Q: What does r2SCAN+rVV10 give for a surface Rh atom (bonded to 9 Rh, and to F of the adsorbate; level with the adsorbate-free surface's top heavy atom; one of 2 alike) beside intact adsorbed SF4 on bare Rh(111) slab (coverage 1.01 per nm²)?
A: The Rh-Rh bond length (min) is 2.64 Å, the d_max(Rh–Rh) is 2.72 Å and the d(Rh–F_ads) is 2.23 Å.